Calculated properties

With RPBE//r2SCAN+rVV10, we obtain for the etch step (*O)3SiF + HCl(g) + H2O(g) → (*O)2SiClF + *OH + H2O(g) (HCl breaking the Si-O back bond, with H2O as the proton's relay) on OH-terminated amorphous SiO<sub>2</sub> (4.1 OH nm⁻²) (at the Si that starts bonded to F at 1.58, O at 1.60, O at 1.61 and O at 1.63 Å, whose 1.63 Å bond breaks, 1.45 nm² cell) (remark: r2SCAN+rVV10 missed its lab check on barriers; a lower path may exist; one patch of a glass that a learned potential made; one site of one small amorphous model; the reference surface relaxed to a lower form; the surface is metastable, as it has a lower form) a forward barrier from the adsorbed state of 1.21 eV and an E(TS) − E(separated reactants) of 1.07 eV.